Simulation summary

| Formula | Space group | Functional | Result |
|---|---|---|---|
| Zr5CuAl2 | No. 55 | r2SCAN | unscreened plasma energy of free electrons 2.17 eV; least unscreened plasma energy over polarisations 1.90 eV; lowest plasmon 15.52 eV; plasmonic quality −ε1/ε2 at 633 nm 0.07; sunlight absorbed by an opaque piece 42 %; daylight through a 10 nm film 22 % |
| ZrTaCo2 | No. 38 | r2SCAN | unscreened plasma energy of free electrons 3.87 eV; least unscreened plasma energy over polarisations 3.20 eV; lowest plasmon 17.51 eV; sunlight absorbed by an opaque piece 42 %; daylight through a 10 nm film 18 %; width of hyperbolic range 0.00 eV |
| Sr3Pt8Ge | No. 160 | r2SCAN | unscreened plasma energy of free electrons 3.37 eV; least unscreened plasma energy over polarisations 3.26 eV; sunlight absorbed by an opaque piece 43 %; daylight through a 10 nm film 23 %; width of hyperbolic range 0.00 eV; mean interband ε2 from 800 to 2500 nm 31 |
| CoNi6Rh | No. 123 | r2SCAN | unscreened plasma energy of free electrons 6.12 eV; least unscreened plasma energy over polarisations 6.07 eV; plasmonic quality −ε1/ε2 at 633 nm 0.53; sunlight absorbed by an opaque piece 27 %; daylight through a 10 nm film 17 %; width of hyperbolic range 0.00 eV |
| Mg3Rh2Ga | No. 227 | r2SCAN | unscreened plasma energy of free electrons 3.05 eV; lowest plasmon 15.74 eV; plasmonic quality −ε1/ε2 at 633 nm 0.19; sunlight absorbed by an opaque piece 38 %; daylight through a 10 nm film 25 %; mean interband ε2 from 800 to 2500 nm 45 |
| Y6Zn5In | No. 71 | r2SCAN | unscreened plasma energy of free electrons 3.31 eV; least unscreened plasma energy over polarisations 3.22 eV; lowest plasmon 12.66 eV; sunlight absorbed by an opaque piece 47 %; daylight through a 10 nm film 24 %; width of hyperbolic range 0.00 eV |
| Mg3In2Sn3 | C2 | r2SCAN | unscreened plasma energy of free electrons 5.75 eV; least unscreened plasma energy over polarisations 4.75 eV; lowest plasmon 12.27 eV; plasmonic quality −ε1/ε2 at 633 nm 1.1; sunlight absorbed by an opaque piece 19 %; daylight through a 10 nm film 13 % |
| BaRhIn4 | No. 63 | r2SCAN | unscreened plasma energy of free electrons 3.99 eV; least unscreened plasma energy over polarisations 3.22 eV; lowest plasmon 11.16 eV; plasmonic quality −ε1/ε2 at 633 nm 0.67; sunlight absorbed by an opaque piece 32 %; daylight through a 10 nm film 28 % |